Calculated properties

Within detailed balance with unit sticking on optB88-vdW//rev-vdW-DF2, Ru(C6H6)(chd) adsorbed on Ru(0001) (chd: 1,3-cyclohexadiene) (remark: the same calculation in rev-vdW-DF2 missed its lab check on binding energies) is found to have a desorption rate constant at 200 °C, log10(k/s⁻¹) of 0.1, a desorption rate constant at 300 °C, log10(k/s⁻¹) of 3.1 and a desorption rate constant at 400 °C, log10(k/s⁻¹) of 5.1.

An In atom (bonded to 5 O; 3.55 Å from the defect) at an O vacancy holding two H (charge 0; as two H on metals; the missing O was bonded to 3 In; nearest metals In at 2.0 Å, In at 2.3 Å, In at 2.8 Å, Zn at 3.5 Å and Zn at 3.6 Å) in amorphous In-Zn oxide (In:Zn = 1:5) was studied in LAK on r2SCAN geometries (remark: such values missed their lab check, which had only other elements; a learned potential made the glass), where its ¹¹⁵In nuclear quadrupole coupling constant (C_Q) equals 230 MHz.

H_i at a pure-edge threading dislocation with b = 1/3⟨11-20⟩ in gallium mononitride (GaN) (space group P63mc, hexagonal) (Burgers vector 1/3⟨11-20⟩, line along [0001], glide plane (1-100), core structure: 5/7 ring, one defect per 10.4 Å of line) was studied in r²SCAN (remark: not checked against measurements), where its Fermi level above the bulk VBM at which the defect at the core changes between charge states 0 and -1 equals 1.58 eV and its +1/-1 charge-state transition energy in the bulk crystal, away from the dislocation, referenced to the bulk valence band edge equals 2.22 eV.

Within CCSD(T)//ωB97X-D3(BJ), the gas-phase dissociative electron attachment e⁻ + RhMeCl2 → RhCl2⁻ + CH3 (remark: not checked against measurements; a ground state's spin is unsure) is found to have a 0 K thermochemical threshold energy of -1.33 eV.

Within r2SCAN+rVV10, P21/c ZrO2 with 3.12% of the cations replaced by Sc and 3.12% by V (0 GPa, Zr30ScVO64 quasirandom supercell, single configuration) is found to have an average clamped static dielectric constant of 20.9, a lowest principal clamped static permittivity ε^S of 16.6, an intermediate principal static dielectric constant (strain-clamped) of 22.0 and a greatest principal value of the static relative permittivity tensor at zero strain change of 24.0.

Within PW6B95-D3(BJ)//ωB97X-D3(BJ), the prereaction complex for the ligand exchange SnCl4(g) + AlI3(g) → SnCl3I(g) + AlClI2(g) (multiplicity = 1) (remark: not checked against measurements) is found to have an enthalpy at 298 K with respect to the infinitely separated reactants of -36.5 kJ/mol.

Within CCSD(T)//ωB97X-D3(BJ), the gas-phase dissociative electron attachment e⁻ + AlH(OEt) → AlH⁻ + OEt (remark: not checked against measurements; a structure keeps a stray imaginary mode) is found to have a 0 K thermochemical threshold energy of 3.23 eV.

An O atom (neighbours Ga at 1.86 Å (which has 5 O), Ga at 1.91 Å (3 O), Ga at 1.95 Å (5 O); 2.29 Å from the defect) at an O vacancy holding one H (charge -1; as H on metal; the missing O was bonded to 3 Ga; nearest metals Ga at 1.9 Å, Ga at 2.0 Å, Ga at 2.6 Å, Ga at 3.2 Å and Ga at 3.4 Å) in indium gallium oxide (amorphous, 1 In per 5 Ga) was studied in LAK ΔSCF on r2SCAN geometries (remark: not checked against measurements; a learned potential made the glass; metals trap two of the electrons, and in HSE06 such forms are almost never as stable as charge +1; without the cell's charged background, about 0.2 eV higher per unit of positive charge), where its core-electron binding energy shift ΔCEBE of O 1s from the O mean in the defect-free film equals -0.94 eV.

A Ga atom (bonded to 4 O; to 5 O without the defect; 2.18 Å from the defect) at an O vacancy (charge +2; the missing O was bonded to 1 In, 2 Ga and 1 Zn; nearest metals Ga at 2.1 Å, Ga at 2.2 Å, In at 2.7 Å, Ga at 3.0 Å and Zn at 3.1 Å) in amorphous mixed oxide of indium, gallium and zinc in the atomic proportions 2:1:1 was studied in r²SCAN (remark: such values missed their lab check; a learned potential made the glass; includes a lasting rearrangement of the glass), where its ⁷¹Ga NMR quadrupolar coupling parameter C_Q equals 32.9 MHz and its η (EFG) equals 0.22.

H trapped at a vacancy of N in TaN (space group P-62m) (H next to 5 Ta and 2 N) was studied in r²SCAN (remark: not checked against measurements), where its ZPE-uncorrected E_bind(H_i–vacancy) with attraction taken as positive equals 0.73 eV and its interstitial H–vacancy binding energy including zero-point energy (positive = attractive) equals 0.79 eV.

Within HSE06-D3//r2SCAN+rVV10, HNMe2 adsorbed on hydroxylated monoclinic HfO2(001), with 7.6 bridging OH per nm² (not dissociated, surface concentration 0.95E14 cm-2) (remark: not checked against measurements) is found to have an energy of adsorption, negative when adsorption is favorable of -1.16 eV.

Within HSE06 ΔSCF on r2SCAN geometries, an O atom (of a hydroxyl; neighbours Zn at 2.09 Å (which has 4 O), In at 2.18 Å (5 O), In at 2.23 Å (5 O); H at 1.027 Å; 1.03 Å from the defect) at interstitial H (charge +1; as a hydroxyl; nearest metals In at 2.4 Å, In at 2.6 Å, Zn at 2.8 Å, Zn at 2.8 Å and Ga at 2.8 Å) in amorphous InGaZnO4 (cooled at 270 K/ps) (remark: a learned potential made the glass; without the cell's charged background, about 0.2 eV higher per unit of positive charge) is found to have a core-electron binding energy shift ΔCEBE of O 1s from the O mean in the defect-free film of 1.31 eV.

Within ωB97M-V without VV10//ωB97X-D3(BJ), gaseous CoCl2 (name: cobalt dichloride) is found to have a net dipole moment of 0.00 D.

Within a collision-limit estimate on CCSD(T)//PBE0-D3(BJ), the gas-phase reaction Zr(OMe)3(OiPr) → Zr(OMe)2(OiPr) + OMe (remark: not checked against measurements) is found to have a log₁₀ of the upper-bound high-pressure-limit rate coefficient in s⁻¹ at 200 °C of -32.6, a log₁₀ of the upper-bound high-pressure-limit rate coefficient in s⁻¹ at 300 °C of -23.4 and a log₁₀ of the upper-bound high-pressure-limit rate coefficient in s⁻¹ at 400 °C of -16.9.

Within HSE06 (relaxed in HSE06), substitutional F on the O site in amorphous Ga-Zn-O (Ga:Zn = 5:1) (O site, pre-defect bonds to Ga of 1.85/1.85/1.89 Å, E_F = E_C, vs. ½F2 and ½O2) (remark: a learned potential made the glass; not checked against measurements; one site in one model; the ion has left its site, so it's more like an interstitial near a neutral vacancy) is found to have a ΔE_f (charge -1) of 0.25 eV.

1/2[1-10](111) slip in gallium(III) antimonide (GaSb) (space group F-43m, cubic) (shuffle plane, p-type with a carrier density of 10×10²⁰ cm⁻³) was studied in r²SCAN (remark: not checked against measurements), where its γ_us (normal relaxation only) equals 1029 mJ/m², its fractional slip displacement at the energy maximum, relaxed only along the plane normal equals 0.5 and its maximum restoring stress, relaxation along the plane normal only equals 8.22 GPa.

HfCl4 adsorbed on bare Au(111) (coverage 0.86 per nm², intact) was studied in rev-vdW-DF2 (remark: the same calculation in r2SCAN+rVV10 missed its lab check; the real surface's reconstruction is left out), where its energy of adsorption, negative when adsorption is favorable equals -0.42 eV.

Within DD-r2SCAN, As on Si's site next to a vacancy of O in alpha-quartz SiO2 (space group P3221) (net spin 0 μB at charge +1 and 1 μB at charge 0, in a metastable form at charge +1) is found to have a mass-weighted structural difference ΔQ = (Σ m_i ΔR_i²)^½ between charge states +1 and 0 of 7.20 amu^½ Å and a ΔR_max between charge states +1 and 0 of 0.60 Å.

Within r²SCAN, an O atom (bonded to 3 Ga; 3.08 Å from the defect) at interstitial H (charge +1; as a hydroxyl; nearest metals Ga at 2.4 Å, Ga at 2.5 Å, Ga at 2.6 Å, Ga at 2.7 Å and Ga at 3.2 Å) in am-Ga2O3 (remark: not checked against measurements; a learned potential made the glass; without the cell's charged background, about 0.2 eV higher per unit of positive charge; with the core hole its sign may differ) is found to have an O 1s XPS binding energy shift (initial-state approximation) referenced to the mean of all O sites in the defect-free film of -0.07 eV and an O 1s BE shift (initial state only, same atom, defective minus pristine) of 0.11 eV.

A missing Zr atom in m-zirconium oxide (-1 charge state, S = 1/2, symmetry close to C1) was studied in r2SCAN on HSE06 geometries (remark: the state is in doubt), where its total oxygen spin population equals 1.00 electrons and its total zirconium spin population equals 0.00 electrons.

Within r²SCAN, polar orthorhombic Hf0.5Zr0.5O2 (space group 29) with a cation-site Sn fraction of 12.5% (0 GPa, Hf14Zr14Sn4O64 quasirandom supercell, single configuration) (remark: not checked against measurements) is found to have a lattice parameter a of 5.292 Å, a lattice constant b of 5.042 Å and a lattice constant c of 5.086 Å.

Within PBEsol ΔSCF on r2SCAN+rVV10 geometries, a surface Co atom (bonded to 7 Si, and to Ti of the adsorbate; 0.5 Å below the adsorbate-free surface's top heavy atom) beside intact adsorbed TiF4 on bare CoSi2(111) slab whose topmost trilayer is Si–Co–Si (at a coverage of 0.91/nm²) (remark: its lab check passed, but had no case like this; its calibration, in a metal, may not carry over) is found to have a Co 2p3/2 core-level binding energy relative to E_F (calibrated against one experimental peak) of 778.79 eV.

Within ωB97M-V//ωB97X-D3(BJ), the gas-phase dissociation Sn(dmamp)⁻ (rearranged) → Sn⁻ + dmamp (dmamp: 1-dimethylamino-2-methyl-2-propoxo) (remark: not checked against measurements) is found to have an E_diss at 0 K of 3.03 eV.

OOH on the (110) surface of tungsten was studied in r2SCAN+rVV10//rev-vdW-DF2 (remark: the same calculation in rev-vdW-DF2 missed its lab check; some starts fell apart, so it may be short-lived), where its formation energy ΔE_f with respect to gaseous H2O and H2 equals 2.45 eV.